Simulation summary

At the RPBE+D4 level, the C54 TiSi$_2$(001)/bilayer-graphene coincidence interface with Al at a substitutional Si site (1 solute per 0.59 nm², 1:4 surface-cell match, 0.1° rotation, graphene strained -2.8% and -3.4%, a < b < c setting) (remark: not checked against measurements; an idealized interface, with no sites tried inside the graphene) shows a segregation energy from a substitutional site in bulk TiSi2 (negative if bound) (most stable site) of -0.80 eV.